Calculated properties

1. amorphous InGaZnO4, O atom (bonded to 2 In and 1 Ga; 3.20 Å from the defect) at interstitial H (charge -1; as H on metal; nearest metals Ga at 1.8 Å, In at 1.9 Å, Ga at 2.7 Å, Zn at 3.0 Å and In at 3.1 Å): DFT-r2SCAN (remark: such values missed their lab check; a learned potential made the glass; usually not the lowest form at this charge) ¹⁷O quadrupolar coupling constant C_Q 6.21 MHz, asymmetry parameter η of the electric field gradient tensor 0.41